Computed values

When the reaction O-WF5* + GeH4 → O-WHF4* + GeH3F (ligand swap with a co-reactant; following O-H* + WF6 → O-WF5* + HF; the grafted W is bonded to one O of the surface) on α-cristobalite SiO$_{2}$(101) with 4.9 single Si-OH groups per nm² (1.63 nm² cell) is calculated with transition-state theory on HSE06-D3(BJ)//r2SCAN+rVV10 (remark: not checked against measurements; the products lie above the transition state), the log10(k/s⁻¹) from the adsorbed state at 300 °C is -1.7 and the log10(k/s⁻¹) from the adsorbed state at 400 °C is 0.1. We ran transition-state theory on ωB97M-V//r2SCAN+rVV10 on the reaction SiH2Cl* + H* → SiH2* + HCl(g) (elimination from an adsorbed fragment; the group's Cl leaves with the other site's H, and its Si atom bonds to that site) at two bonded surface atoms (Si-SiH2Cl and Si-H) on otherwise H-saturated Si(110) (1.25 nm² cell) (remark: not checked against measurements; a lower path may exist) and found that its base-10 logarithm of the barrier-crossing rate constant in s⁻¹ at 400 °C is -10.2, its base-10 logarithm of the barrier-crossing rate constant in s⁻¹ at 600 °C is -4.8, its base-10 logarithm of the barrier-crossing rate constant in s⁻¹ at 800 °C is -1.4 and its base-10 logarithm of the barrier-crossing rate constant in s⁻¹ at 1000 °C is 1.0. We ran transition-state theory on r2SCAN+rVV10 on the reaction SiCl2* → SiCl* + Cl* (decomposition of an adsorbed fragment; the group's Cl moves to a surface Si atom that is two bonds from its site) bridging the two atoms of one dimer (Si and Si) on otherwise clean Si$_{0.5}$Ge$_{0.5}$(001)-(2×1) strained to the Si lattice constant (−2.0%) (2.36 nm² cell) (remark: this method missed its lab check on barriers; one random arrangement of the alloy) and found that its base-10 logarithm of the barrier-crossing rate constant in s⁻¹ at 400 °C is 8.5, its base-10 logarithm of the barrier-crossing rate constant in s⁻¹ at 600 °C is 9.4, its base-10 logarithm of the barrier-crossing rate constant in s⁻¹ at 800 °C is 10.0 and its base-10 logarithm of the barrier-crossing rate constant in s⁻¹ at 1000 °C is 10.4.